Computed values

formula	symmetry	case	method	surface energy [J/m2]
anti-Ruddlesden-Popper Na4OI2(001) slab	-	I-terminated, with Na beneath	r2SCAN	0.11
monoclinic As2Se2S(001) slab	#12	As-terminated, with Se beneath	r2SCAN+rVV10	0.26